First-principles data

Compound & System & Theory & Remark & Result \\
\hline
amorphous SiO_x (x = 1.5) in a supercell of composition Si$_{44}$O$_{66}$ & reaction Si-O + HCl → Si-Cl + H-O of one molecule with one Si-O bond, lowest value found among bonds of this type & r2SCAN on r2SCAN+rVV10 geometries & the same calculation in r2SCAN+rVV10 missed its lab check on reaction energies; the glass is a bond-switching model & E(product) − E(empty glass) − E(free molecule) 0.04 eV \\
Ta(CH$_{3}$)$_{2}$(NH)* dissociation into Ta(CH$_{3}$)$_{2}$* + NH* on the nitrogen-terminated (10$\bar{1}$1) surface of ε-TaN & - & r2SCAN+rVV10//rev-vdW-DF2 & this method puts whole depositions too far uphill & reaction energy with each species adsorbed separately 0.54 eV \\
HfAl$_{2}$O$_{5}$ in non-crystalline form & reaction Hf-O + NH3 → Hf-NH2 + H-O of one molecule with one Hf-O bond, one typical site: 2.12 Å bond, attacked Hf with 6 O neighbors, leaving O with 2 Al and 1 Hf neighbors, angles to the bond 117° and 132° & rev-vdW-DF2 on r2SCAN+rVV10 geometries & the same calculation in r2SCAN+rVV10 missed its lab check on reaction energies; a learned potential made the glass; other bonds change too; the search is unsure in glasses with a metal; the attacked bond doesn't fully break & E(product) − E(empty glass) − E(free molecule) 2.03 eV \\
reaction Rh(hfac)(CO)2* + O* → Rh(CF3C(O)CC(CF3)O)(CO)2* + OH* on Rh(100) & hfac: hexafluoroacetylacetonate & optB88-vdW//rev-vdW-DF2 & this method puts whole depositions too far uphill & reaction energy with each species adsorbed separately 0.33 eV \\
CNH* dissociation to CN* + H* on the RuAl(110) surface exposing both Al and Ru & - & RPBE//rev-vdW-DF2 & not checked against measurements & reaction energy with each species adsorbed separately -0.07 eV \\
reaction Cu(acac)2* + H* → Cu(acac)* + Hacac* on Al-terminated θ-CuAl2(001) & Hacac: acetylacetone (enol), acac: acetylacetonate & rev-vdW-DF2 & this method puts whole depositions too far uphill; the surface itself rearranges & reaction energy with each species adsorbed separately -0.66 eV \\
WO$_{3}$ in non-crystalline form & reaction W-O + HBr → W-Br + H-O of one molecule with one W-O bond, for one 2.02 Å W–O bond chosen for its low-energy transition state, attacked W coordinated by 5 O, leaving O by 2 W, W–O–W angle 145° & r2SCAN+rVV10 & this method missed its lab check on reaction energies; a learned potential made the glass; other bonds change too; its cells are open ones, with large voids; the search is unsure in glasses with a metal; the molecule splits at another bond first; the attacked bond doesn't fully break & E(product) − E(empty glass) − E(free molecule) -0.86 eV \\
surface reaction Zn(C$_{2}$H$_{5}$)$_{2}$(ads) + WO$_{2}$Cl$_{2}$(ads) → Zn(C$_{2}$H$_{5}$)$_{2}$Cl(ads) + WO$_{2}$Cl(ads) on W(110) & - & RPBE//rev-vdW-DF2 & this method puts whole depositions too far uphill; a pose with a barely broken bond is lower; a bond is so stretched that an adsorbate may be little more than its pieces & reaction energy with each species adsorbed separately 0.45 eV \\
H atom transfer from adsorbed CH$_{3}$CCH$_{3}$ to the Al-terminated NiAl(100) surface, leaving CH$_{3}$CCH$_{2}$* & - & rev-vdW-DF2 & not checked against measurements & reaction energy with each species adsorbed separately -0.29 eV \\
surface reaction Al(C$_{2}$H$_{5}$)$_{2}$* + CuI* → Al(C$_{2}$H$_{5}$)$_{2}$I* + Cu* on an Al/Cu-terminated η2-CuAl(001) slab in the b < c < a axis setting & - & optB88-vdW//rev-vdW-DF2 & this method puts whole depositions too far uphill & reaction energy with each species adsorbed separately 0.18 eV \\
reaction Hf(N(CH3)2)2(NH2)(Cp)* → Hf(N(CH3)2)2(Cp)* + NH2* on Hf/N-terminated HfN(100) & - & RPBE//rev-vdW-DF2 & this method puts whole depositions too far uphill & reaction energy with each species adsorbed separately 0.12 eV \\
reaction Ir(cod)(Cp)* → Ir(cyclo[CCHCHCHCH])(cod)* + H* on Ir(100) & cod: 1,5-cyclooctadiene & optB88-vdW//rev-vdW-DF2 & this method puts whole depositions too far uphill; an adsorbate's ring lies on the surface, and has nearly left its metal & reaction energy with each species adsorbed separately -3.59 eV \\
α-AlF$_{3}$(01$\bar{1}$2) at its fivefold-coordinated site & ligand transfer F* + NbCl5 → Cl* + NbFCl4, which hands Cl to a top Al atom (originally bonded to 5 F), simulation cell with a 1.92 nm² cross-section parallel to the surface & RPBE//r2SCAN+rVV10 & not checked against measurements; the ligand ends on another atom & ΔE$_{rxn}$ from the most strongly bound state found to the separated products 0.57 eV \\
reaction Al(N(CH$_{3}$)$_{2}$)2* + ZrI$_{4}$* → Al(N(CH$_{3}$)$_{2}$)2I* + ZrI$_{3}$* on Al-terminated D023-ZrAl$_{3}$(110) & - & RPBE//rev-vdW-DF2 & this method puts whole depositions too far uphill & reaction energy with each species adsorbed separately 0.18 eV \\
surface reaction Co(tmeda)(CH$_{3}$)Cl(a) + H(a) → Co(tmeda)Cl(a) + CH$_{4}$(a) on a Co(0001) slab & tmeda: tetramethylethylenediamine & rev-vdW-DF2 & this method puts whole depositions too far uphill; a pose with a barely broken bond is lower & reaction energy with each species adsorbed separately -0.46 eV \\
the reaction Ti(C6H6)2* → Ti(C6H6)* + C6H6* on Si-terminated C49-TiSi2(021) (axes a < c < b) & - & optB88-vdW//rev-vdW-DF2 & this method puts whole depositions too far uphill & reaction energy with each species adsorbed separately -2.12 eV \\
amorphous SiO_x (x = 1.75) in a supercell of composition Si$_{40}$O$_{70}$ & reaction Si-Si + HBr → Si-Br + H-Si of one molecule with one Si-Si bond, for cleavage of one 2.32 Å bond chosen for its low TS energy, with attack on Si bound to 3 O and 1 Si, the leaving-group Si joined to 3 O and 1 Si at 104°, 114° and 115° to the cleaved bond & rev-vdW-DF2 on r2SCAN+rVV10 geometries & the same calculation in r2SCAN+rVV10 missed its lab check on reaction energies; the glass is a bond-switching model; other bonds change too & E(product) − E(empty glass) − E(free molecule) 0.22 eV \\
CNH* dissociation to CN* + H* on the Ti$_{5}$Si$_{3}$(0001) surface exposing both Si and Ti & - & rev-vdW-DF2 & not checked against measurements; the program warned about an electronic state; an adsorbed atom has sunk below the surface & reaction energy with each species adsorbed separately -0.94 eV \\
clean (001) surface of germanium with 2×1 periodicity & reaction Bi (second layer) + Ge (top layer) → Bi (top layer) + Ge (second layer) (direct exchange between the top two layers; the two bonded atoms swap places directly, with no adatom or vacancy to help), cell cross-section 2.56 nm² parallel to the surface & r2SCAN+rVV10 & not checked against measurements & energy change of the reaction -1.02 eV \\
surface reaction H$_{2}$O_ads → OH_ads + H_ads on Ru(0001) with 6.9 × 10¹⁴ cm⁻² of preadsorbed CH$_{3}$ & 1.02 nm² of surface per periodic cell & optB88-vdW//rev-vdW-DF2 & not checked against measurements & reaction energy with each species adsorbed separately -0.27 eV \\
β-Si$_{3}$N$_{4}$(0001) with 6.0 surface NH$_{2}$ and 6.0 surface NH species per square nanometre & reaction N-H* + TaCl5 → N-TaCl4* + HCl (first ligand exchange), cell cross-section 1.50 nm² parallel to the surface & ωB97M-V//r2SCAN+rVV10 & not checked against measurements; other bonds change too & reaction energy with both reactants and products at infinite separation -1.13 eV \\
amorphous GeO2 & reaction Ge-O + CH3OH → Ge-OCH3 + H-O of one molecule with one Ge-O bond, mean over 3 typical bonds & r2SCAN+rVV10 & this method missed its lab check on reaction energies; a learned potential made the glass; at some sites the attacked bond doesn't fully break & E(product) − E(empty glass) − E(free molecule) 0.24 eV \\
otherwise H-passivated Si(001)-(2 × 1) surface & reaction F* + H* → HF(g) (recombinative desorption) at facing atoms of two dimer rows (Si-F and Si-H), calculated in a cell of 2.36 square nanometers & HSE06-D3(BJ)//r2SCAN+rVV10 & not checked against measurements & reaction energy ΔE with the products at infinite separation 3.20 eV; ΔE$_{r}$ to the adsorbed state, before desorption 3.19 eV; desorption energy of the gaseous byproduct 0.01 eV \\
decomposition of surface-bound CH$_{4}$ to surface-bound CH$_{3}$ and H on Si-terminated CoSi$_{2}$(111) bearing a CH$_{3}$ precoverage of 5.4 per nm² & 1.12 nm² of surface per periodic cell & optB88-vdW//rev-vdW-DF2 & not checked against measurements; the surface itself rearranges; the layer rearranges into a lower form than its reference & reaction energy with each species adsorbed separately -0.54 eV \\